{"compound": "cubic PtInGa", "space_group": "No. 216", "method": "GGA-PBEsol", "energy of mixing from PtIn2 and PtGa2 in the Fm-3m structure [meV/atom]": 47.91}
{"compound": "(10-10) hexagonal Pd6SiSb2 surface", "space_group": "No. 189", "system": "film thickness 6.0 Å", "method": "r²SCAN", "mean distance to the nearest neighbour [Å]": 2.532, "distance between the film's outermost nuclei [Å]": 4.136, "shortest distance between two atoms [Å]": 2.430}
{"compound": "hexagonal Mg3NiPd2Ga3", "space_group": "No. 189", "method": "LDA", "remark": "doubtful: it includes the strain energy of another functional's geometry", "energy of mixing from MgPdGa and MgNiGa in the P-62m structure [meV/atom]": -25.14}
{"compound": "Fe6Ga", "space_group": "R-3m", "system": "(10-11) surface, 10.2 Å film", "method": "HSE", "magnetic moment [μB/atom]": 2.4}